[PET-OMat-S (machine-learned potential)] Cd2Sc2InGaO8 (space group C2/m), -3% biaxial strain parallel to (010): ΔE vs. the undeformed cell = 17.68 meV per atom, average in-plane stress (σ_xx + σ_yy)/2 (tensile > 0) = -6.957 GPa
[DFT-LDA] MgO (space group Fm-3m), +3% biaxial strain parallel to (111): ΔE vs. the undeformed cell = 19.71 meV per atom, average in-plane stress (σ_xx + σ_yy)/2 (tensile > 0) = 11.14 GPa
[MACE-MPA-0 (machine-learned potential)] RuCo2NiSi8 (space group R3m), -1% uniaxial strain along [1-100]: ΔE vs. the undeformed cell = 0.417 meV per atom, stress along the uniaxial loading direction (positive for tension) = -0.991 GPa
[SevenNet-l3i5 (machine-learned potential)] KLaIrO4 (space group I4mm), -0.75% biaxial strain parallel to (110): ΔE vs. the undeformed cell = 0.953 meV per atom, average in-plane stress (σ_xx + σ_yy)/2 (tensile > 0) = -1.450 GPa
[DFT (PBEsol)] RhCoAs (space group Pnma), uniaxially strained by +1.2% along [010] (remark: doubtful: it includes the strain energy of another functional's geometry): ΔE vs. the undeformed cell = 2.821 meV per atom
[DFT (PBEsol)] Ga3B2NP4 (space group R3m), [0001], [11-20] shear strain component = +6.75%: ΔE vs. the undeformed cell = 13.00 meV per atom, shearing stress (τ) = 4.050 GPa
[CHGNet 0.3.0 (machine-learned potential)] ScTaPb2Ge2 (space group C2), +3% biaxial strain in the (100) plane: ΔE vs. the undeformed cell = 11.70 meV per atom, average in-plane stress (σ_xx + σ_yy)/2 (tensile > 0) = 2.621 GPa
[PET-OMAD-S (machine-learned potential)] YNi4B (space group P6/mmm), +1.5% uniaxial strain along [11-20]: ΔE vs. the undeformed cell = 1.734 meV per atom, stress along the uniaxial loading direction (positive for tension) = 3.042 GPa
[MACE-MPA-0 (machine-learned potential)] SrFe2P4O14 (space group P-1), -1.5% biaxial strain in the (001) plane (remark: not the ground state): ΔE vs. the undeformed cell = 2.564 meV per atom, average in-plane stress (σ_xx + σ_yy)/2 (tensile > 0) = -2.105 GPa
[PET-OMAD-S+D3(BJ) (machine-learned potential)] γ-GaSe, +2% equibiaxial strain in (0001), other strain components zero: ΔE vs. the undeformed cell = 6.806 meV per atom, average in-plane stress (σ_xx + σ_yy)/2 (tensile > 0) = 2.283 GPa
[r2SCAN meta-GGA] HgGa2S4 (space group Ama2), -1.2% biaxial strain parallel to (001): ΔE vs. the undeformed cell = 1.127 meV per atom, average in-plane stress (σ_xx + σ_yy)/2 (tensile > 0) = -0.589 GPa
[GFN1-xTB (tight binding)] ordered Ga0.8Al0.2P (space group R3m), [11-20], [1-100] shear strain component = +6.75%: ΔE vs. the undeformed cell = 13.45 meV per atom, shearing stress (τ) = 2.863 GPa
[CHGNet 0.3.0 (machine-learned potential)] HfTi2Ta3N6 (space group Pmm2), -0.75% uniaxial strain along [001]: ΔE vs. the undeformed cell = 0.179 meV per atom, stress along the uniaxial loading direction (positive for tension) = -0.706 GPa
[SevenNet-0 (machine-learned potential)] Pt3Bi2Se2 (space group I213), +2% uniaxial strain along [110], other dimensions held: ΔE vs. the undeformed cell = -1.407 meV per atom, stress along the uniaxial loading direction (positive for tension) = 1.217 GPa
[PET-OMat-S (machine-learned potential)] ordered W0.5Mo0.5Se2, freestanding sheet, +0.8% equibiaxial in-plane strain: ΔE vs. the undeformed cell = 1.614 meV per atom, mean in-plane stress (σ_xx + σ_yy)/2 (negative in compression) = 1.001 N/m
[MACE-MPA-0+D3(BJ) (machine-learned potential)] Bi2Sb2S3Te3 (space group Cm), +2% equibiaxial strain in (010), other strain components zero: ΔE vs. the undeformed cell = 5.237 meV per atom, average in-plane stress (σ_xx + σ_yy)/2 (tensile > 0) = 1.330 GPa
[r2SCAN meta-GGA] ordered HgSe0.8Te0.2 (space group I-4m2), -3% axial strain along [001] at fixed cross-section: ΔE vs. the undeformed cell = 5.070 meV per atom, stress along the uniaxial loading direction (positive for tension) = -1.737 GPa
[PET-MAD-S 1.6 (machine-learned potential)] Cs3KAg2Sb2 (space group Pm), +3% biaxial strain in the (001) plane, other dimensions held: ΔE vs. the undeformed cell = 7.048 meV per atom, average in-plane stress (σ_xx + σ_yy)/2 (tensile > 0) = 0.883 GPa
[MACE-MPA-0 (machine-learned potential)] Bi2ScSbSe2Te4, freestanding sheet, +3% equibiaxial in-plane strain: ΔE vs. the undeformed cell = 11.34 meV per atom, mean in-plane stress (σ_xx + σ_yy)/2 (negative in compression) = 1.795 N/m
[r2SCAN+D3(BJ)] In3GaSe2S2 (space group R3m), +0.8% biaxial strain parallel to (0001): ΔE vs. the undeformed cell = 1.021 meV per atom, average in-plane stress (σ_xx + σ_yy)/2 (tensile > 0) = 0.779 GPa
[MACE-MPA-0 (machine-learned potential)] CoNi3 (space group I4/mmm), uniaxially strained by +3% along [001]: ΔE vs. the undeformed cell = 6.195 meV per atom, stress along the uniaxial loading direction (positive for tension) = 6.223 GPa
[MACE-MPA-0 (machine-learned potential)] ordered Hf0.125Zr0.875N (space group C2/m), -2.25% biaxial strain parallel to (001): ΔE vs. the undeformed cell = 15.96 meV per atom, average in-plane stress (σ_xx + σ_yy)/2 (tensile > 0) = -9.589 GPa
[r2SCAN meta-GGA] PbTeO3 (space group P2_1/m), uniaxially strained by -2% along [010]: ΔE vs. the undeformed cell = 1.744 meV per atom, stress along the uniaxial loading direction (positive for tension) = -1.498 GPa
[SevenNet-0 (machine-learned potential)] titanite (CaTiSiO5) (space group C2/c), +3% biaxial strain parallel to (100): ΔE vs. the undeformed cell = 18.78 meV per atom, average in-plane stress (σ_xx + σ_yy)/2 (tensile > 0) = 8.023 GPa